Calculated properties

With DFT (LDA), we obtain for RbY2TlSe4 (P-6m2) (remark: doubtful: it includes the strain energy of another functional's geometry) a formation energy of -1.6 eV atom⁻¹.
Calculations on Ag3Zr2Hf (I4/mmm) with PET-OMAD-S (machine-learned potential) yield a formation energy of 0.0 eV atom⁻¹.
Calculations on HfSi6C3Ge4 (R3m) with PET-MAD-S 1.6 (machine-learned potential) yield a formation energy of 0.2 eV atom⁻¹.
With DFT (r2SCAN), we obtain for Cr5Mn3 (Im-3m) a formation energy of 0.4 eV atom⁻¹.
With DFT (r2SCAN), we obtain for SnBa4F10 (I4/m) a formation energy of -3.8 eV atom⁻¹.
With DFT (PBEsol), we obtain for In9Cu3SrBa2 (Fmm2) a formation energy of -0.3 eV atom⁻¹.
With PET-OMat-S (machine-learned potential), we obtain for RhVCoSe4 (Cm) a formation energy of -0.5 eV atom⁻¹.
Calculations on Al3PtTi2 (Cmmm) with MACE-MPA-0 (machine-learned potential) yield a formation energy of -0.7 eV atom⁻¹.
Calculations on BiCd2SbO6 (R-3) with DFT (r2SCAN) yield a formation energy of -1.4 eV atom⁻¹.
With SevenNet-l3i5 (machine-learned potential), we obtain for InTlKF7 (Immm) (ordered, space group Imm2, 100% unlike pairs) a formation energy of -2.4 eV atom⁻¹.
Calculations on AgScTe2 (P3m1) with RPA@r2SCAN yield a formation energy of -0.9 eV atom⁻¹.
With DFT (r2SCAN), we obtain for In2B2N3As (Imm2) (remark: doubtful: it includes the strain energy of another functional's geometry) a formation energy of 0.0 eV atom⁻¹.
Calculations on Ag3Au (Pmm2) with DFT (r2SCAN) yield a formation energy of 0.0 eV atom⁻¹.
With SCAN, we obtain for ordered Sc4.5Al1.5N (P-3m1) (remark: doubtful: it includes the strain energy of another functional's geometry) a formation energy of -0.9 eV atom⁻¹.
With rSCAN, we obtain for MgGa2SiO6 (R3) (remark: doubtful: it includes the strain energy of another functional's geometry) a formation energy of -2.5 eV atom⁻¹.
With DFT (r2SCAN), we obtain for NiPdPtCo (P2/m) a formation energy of 0.0 eV atom⁻¹.